r2SCAN+rVV10 predicts that Hf$_{0.5}$Zr$_{0.5}$O$_{2}$:Er (Pca2₁, 6.25% cation-site substitution, 1.56% of O sites vacant for charge balance) (in-plane lattice fixed to the polar phase's (001) plane at -2% biaxial strain, most stable orientation of this phase, one Hf$_{15}$Zr$_{15}$Er$_{2}$O$_{63}$ special quasirandom structure) (remark: not checked against measurements) has a smallest pseudocubic lattice constant of 4.953 Å, a pseudocubic lattice parameter b$_{pc}$, with a$_{pc}$ ≤ b$_{pc}$ ≤ c$_{pc}$ of 5.155 Å and a length of the longest pseudocubic cell edge of 5.283 Å.
PBEsol ΔSCF on r2SCAN+rVV10 geometries gives an F atom (bonded to Ti of the surface) of intact adsorbed ClF3 on hydroxylated (001) surface of anatase TiO$_{2}$ with 4.7 terminal OH groups per nm² (adsorption density 0.78 nm⁻²) (remark: its lab check passed, but had no case like this; the real surface's full reconstruction is left out; partly dissociated, with a bond stretched by over 18%) a F 1s core-level binding energy (CLBE, from the surface's pre-adsorption vacuum level, aligned to one measured peak) of 689.80 eV.
a collision-limit estimate on r2SCAN-D4//PBE0-D3(BJ) gives the gas-phase reaction MoCl4(NCMe)2 → MoCl3(NCMe)2 + Cl (NCMe: acetonitrile) (remark: not checked against measurements; a ground state's spin is unsure) a log₁₀ of the upper-bound high-pressure-limit rate coefficient in s⁻¹ at 200 °C of -15.5, a log₁₀ of the upper-bound high-pressure-limit rate coefficient in s⁻¹ at 300 °C of -9.7 and a log₁₀ of the upper-bound high-pressure-limit rate coefficient in s⁻¹ at 400 °C of -5.7.
HSE predicts that V_O with NH added near the interface of o-Hf$_{0.5}$Zr$_{0.5}$O$_{2}$(100) on a-Al$_{2}$O$_{3}$ (depth in a-Al$_{2}$O$_{3}$ = 0.0 Å, relative to interface 1) (remark: one site in one model; the passivant doesn't stay bonded at the defect) has a net spin magnetic moment in charge state +3 of 1 Bohr magnetons and a Hirshfeld spin population of the most spin-polarized atom, N, charge state +3 of 0.61 Bohr magnetons.
RPBE predicts that C transport along the coincidence interface of Cu(111) with TaN(0001) of WC type, N-terminated (4:3 lattice match, 30° rotation, strains of -0.6% and -0.6% in TaN) (remark: the same calculation in r2SCAN missed its lab check; an idealized interface) has an E$_{m}$(C_i) along [-101] of 0.93 eV and an E$_{m}$(C_i) along [1-21] of 0.93 eV.
GGA-PBEsol gives the band of the antisymmetric Si-C stretch of CH3 bonded to Si (mixed with the motion of the slab's own bonds; rock of CH3 bonded to Si; 2 modes per cell) at the reacting site before the step O-SiMe3* + HfCl4 → O-HfCl3* + SiMe3Cl (earlier: SiMe3(NMe2) binds at O-H and loses NMe2 as HNMe2) on α-cristobalite SiO2(101) with 4.9 single silanols per nm² (1.6 nm² cell) a mean bond length ⟨r⟩ of the stretching bonds of 1.864 Å.
rev-vdW-DF2//r2SCAN+rVV10 gives the reaction N(surface) + 3/2 Cl2(g) → 3 Cl(surface) + 1/2 N2(g) on VN(100), starting from the clean surface, with 1.5 N per nm² each exchanged for 3 Cl (surface area of 0.67 nm² per cell) (remark: not checked against measurements; its electronic state is in doubt) a mean differential reaction energy over the range from zero to this coverage of -4.05 eV.
ωB97M-V//r2SCAN+rVV10 gives the reaction H2O(g) → OH* + H* (dissociative adsorption) at the two atoms of one dimer (bare C and bare C) on 2×1-reconstructed diamond(001) surface, otherwise fully H-terminated (A = 1.01 nm² per surface cell) (remark: not checked against measurements) a precursor-state adsorption energy before reaction (negative = bound) of -0.30 eV and a reaction energy from separated reactants to product of -3.11 eV.